Computed values

compound & case & functional & shortest Fe-S distance [Å] & deformation energy of the sheet [eV] \\
\hline
one Fe atom on a free-standing 1H-MoS$_2$ sheet with an O impurity on one S site of the upper surface & activated state for permeation through the membrane & r²SCAN+rVV10 & 2.36 & 4.24 \\
one Fe atom on a free-standing 1H-WS$_2$ sheet with an O impurity on one S site of the upper surface & activated state for permeation through the membrane & r²SCAN+rVV10 & 2.36 & 4.53 \\